Calculations on the reaction Hf(NMe2)2* + 2 F* → Hf vacancy + HfF2(NMe2)2(g) at a top Hf atom (originally bonded to 5 F and 1 O) on a-HfO₂ with 6.7 F/nm² (1.19 nm² slab cell) with r²SCAN+rVV10 (remark: not checked against measurements; one patch of a glass that a learned potential made; the surface is metastable, as it has a lower form) yield an E_des of the etch product of 5.00 eV.
With ωB97M-V//r²SCAN+rVV10, we obtain for the reaction Al(C2H5)* + 2 F* → Al vacancy + AlF2(C2H5)(g) at a top Al atom (originally bonded to 5 F) on α-AlF3(01-12) at its fivefold site (1.92 nm² cell) (remark: not checked against measurements; a state may be metastable) an E_des of the etch product of 4.70 eV.
Calculations on the reaction Al(dmae)3* + 3 H* (on O) → Al vacancy holding 3 H + Al(dmae)3(g) (dmae = 2-dimethylaminoethoxide) at a top Al atom (originally bonded to 3 O) on bare (0001) surface of α-Al₂O₃ (1.37 nm² slab cell) with r²SCAN+rVV10 (remark: not checked against measurements; a state may be metastable; crowded by its periodic images) yield an E_des of the etch product of 6.49 eV.
With ωB97M-V//r²SCAN+rVV10, we obtain for the reaction In(acac)2* + F* → In vacancy + InF(acac)2(g) at a top In atom (originally bonded to 3 O and 3 F) on fluorinated bixbyite In2O3(111), with 3.4 F per nm² (1.78 nm² cell) (remark: not checked against measurements; a state may be metastable) an E_des of the etch product of 5.60 eV.
Calculations on the reaction Ti(hfac)2* + 2 F* → Ti vacancy + TiF2(hfac)2(g) at a top Ti atom (originally bonded to 4 O and 2 F) on (101) facet of anatase TiO₂, fluorinated with 10.3 F per nm² (1.16 nm² slab cell) with RPBE//r²SCAN+rVV10 (remark: not checked against measurements; a state may be metastable; crowded by its periodic images) yield an E_des of the etch product of -0.66 eV.
With rev-vdW-DF2//r²SCAN+rVV10, we obtain for the reaction Sc(acac)3* → Sc vacancy + Sc(acac)3(g) at a top Sc atom (originally bonded to 5 F) on ScF3(100) at its fivefold site (1.62 nm² cell) (remark: not checked against measurements; a state may be metastable; includes a rearrangement of the surface; the vacancy's form may be peculiar to r2SCAN+rVV10) an E_des of the etch product of 2.44 eV.
Calculations on the reaction MgH* + F* → Mg vacancy + MgHF(g) at a top Mg atom (originally bonded to 5 F) on (110) MgF₂ (1.58 nm² slab cell) with HSE06-D3(BJ)//r²SCAN+rVV10 (remark: not checked against measurements; a state may be metastable) yield an E_des of the etch product of 5.11 eV.
Calculations on the reaction Hf(hfac)* + 3 F* → Hf vacancy + HfF3(hfac)(g) at a top Hf atom (originally bonded to 6 F) on HfF₄ in the amorphous phase (1.39 nm² slab cell) with ωB97M-V//r²SCAN+rVV10 (remark: not checked against measurements; one site of one small amorphous model) yield an E_des of the etch product of 3.56 eV.
Calculations on the reaction Cu(hfac)* + Cl* → Cu vacancy + CuCl(hfac)(g) at a top Cu atom (originally bonded to 4 Cl) on (001) CuCl₂ (1.67 nm² slab cell) with RPBE//r²SCAN+rVV10 (remark: not checked against measurements; a lower magnetic state may exist; its electronic state is in doubt) yield an E_des of the etch product of -0.26 eV.
With rev-vdW-DF2//r²SCAN+rVV10, we obtain for the reaction Zr(hfac)* + 3 F* → Zr vacancy + ZrF3(hfac)(g) at a top Zr atom (originally bonded to 6 F) on amorphous ZrF4 (1.39 nm² cell) (remark: not checked against measurements; one site of one small amorphous model) an E_des of the etch product of 2.55 eV.
With r²SCAN+rVV10, we obtain for the reaction Ga(OiPr)* + 2 F* → Ga vacancy + GaF2(OiPr)(g) at a top Ga atom (originally bonded to 3 F and 2 O) on fluorinated β-phase Ga₂O₃(010) with 11.6 F per square nanometre (1.37 nm² slab cell) (remark: not checked against measurements; the surface is metastable, as it has a lower form) an E_des of the etch product of 5.59 eV.
With ωB97M-V//r²SCAN+rVV10, we obtain for the reaction Zn(py)* + 2 F* → Zn vacancy + ZnF2(py)(g) (py = pyridine) at a top Zn atom (originally bonded to 5 F) on (110) ZnF₂ (1.65 nm² slab cell) (remark: not checked against measurements) an E_des of the etch product of 4.39 eV.